Relaxed structures from a DFT study of the aqueous oxidation of the Si-H bond of Si(OSiH3)2(SiH3)-H (a cluster model of silicon's native oxide) by H2O2 with HCl; 3 further explicit waters, its parts already together, one-step oxidation

They can include metastable forms and fragments. Learned potentials proposed many of the starting structures.

The reactants' complex (1 Cl, 19 H, 7 O and 4 Si atoms, singlet), relaxed in B3LYP-D4 in a continuum of water:
31
pbc="F F F"
Si 3.527 -0.667 0.651
O 1.896 -1.002 0.57
Si 0.678 -1.496 1.575
Si -0.588 -3.138 0.487
O -0.276 -0.182 1.924
Si -0.209 1.067 3.037
H 1.298 -1.946 2.845
O -2.269 0.487 0.129
O -2.104 1.907 0.284
Cl 0.282 3.006 -1.353
O -1.573 -0.222 -2.301
O -1.728 2.011 -3.553
O 0.928 0 -1.939
H 3.922 -0.549 2.074
H 4.273 -1.768 0
H 3.762 0.605 -0.066
H -1.699 -3.581 1.368
H 0.299 -4.294 0.196
H -1.143 -2.61 -0.783
H -1.594 1.37 3.452
H 0.599 0.61 4.192
H 0.423 2.246 2.408
H -1.61 0.122 0.769
H -1.316 2.138 -0.283
H 0.889 0.966 -1.734
H -0.541 -0.251 -2.176
H -1.916 0.003 -1.378
H -2.585 2.462 -3.488
H -1.128 2.498 -2.935
H -1.734 0.624 -2.863
H 1.235 -0.418 -1.109

The products' complex (1 Cl, 19 H, 7 O and 4 Si atoms, singlet), relaxed in B3LYP-D4 in a continuum of water:
31
pbc="F F F"
Si 2.212 0.306 -2.469
O 2.114 -0.575 -1.078
Si 1.276 -1.138 0.201
Si 2.5 -2.812 1.271
O -0.173 -1.712 -0.273
Si -1.192 -2.336 -1.406
H 0.706 1.654 0.571
O 0.306 2.522 0.251
O 1.022 0.173 1.178
Cl -1.301 0.16 3.14
O -0.971 3.179 2.377
O -1.508 1.743 -1.318
O -2.872 0.179 0.391
H 2.732 1.658 -2.159
H 0.865 0.416 -3.081
H 3.134 -0.39 -3.395
H 1.781 -3.266 2.491
H 2.674 -3.973 0.359
H 3.84 -2.305 1.666
H -2.347 -2.948 -0.712
H -0.477 -3.371 -2.193
H -1.651 -1.262 -2.318
H -0.212 2.874 1.069
H 0.311 0.11 1.876
H -2.4 0.154 1.256
H -1.837 3.581 2.206
H -1.167 2.27 2.714
H -0.419 2.232 -0.446
H -1.167 1.187 -2.037
H -3.742 0.556 0.597
H -2.036 1.134 -0.729
